DFT results

formula & space group & method & modulus of elasticity in shear [GPa] & Young's modulus [GPa] & Poisson's ratio σ & D_calc [g/cm^3] & bulk modulus of elasticity [GPa] & universal anisotropy \\
\hline
Hf₂WPd & P4/mmm & DFT-r2SCAN & 62.9 & 168 & 0.34 & 14.8 & 170 & 0.06 \\
Ca2Pd3CuSi4 & P-4m2 & DFT-r2SCAN & 37.1 & 100 & 0.35 & 5.57 & 109 & 0.68 \\
YPd₄Ga₆ & P-6m2 & DFT-r2SCAN & 26.0 & 72.8 & 0.40 & 8.40 & 124 & 0.50 \\
FeIr₄Zn₂Ge & P4/mmm & DFT-r2SCAN & 103 & 272 & 0.32 & 15.7 & 249 & 0.17 \\
C₁₀H₈O₆Pb & C2/c & r²SCAN+rVV10 & 12.8 & 32.7 & 0.28 & 2.99 & 21.0 & 1.8 \\
ZrFe₂CP & Cmcm & DFT-r2SCAN & 88.1 & 225 & 0.28 & 6.74 & 165 & 0.52 \\
Ca₅Rh₂Zn₅ & C2/m & DFT-r2SCAN & 18.6 & 48.6 & 0.31 & 4.36 & 42.3 & 0.77 \\
Zr10Ga6C & P-31m & DFT-r2SCAN & 68.1 & 171 & 0.26 & 6.82 & 115 & 0.28 \\
CuZnSe2 & R3m & DFT-r2SCAN & 22.1 & 60.1 & 0.36 & 5.57 & 69.6 & 1.1 \\
La₂CuSi & Amm2 & DFT-r2SCAN & 23.4 & 61.0 & 0.30 & 5.95 & 51.4 & 0.74 \\
SrBi₃Fe₃TiO₁₂ & R3 & r²SCAN+U & 52.6 & 137 & 0.30 & 7.49 & 112 & 1.5 \\
ordered Sr₀.₅Ca₀.₅SO₄ & P-3m1 & DFT-r2SCAN & 26.5 & 69.9 & 0.32 & 2.99 & 63.3 & 2.3 \\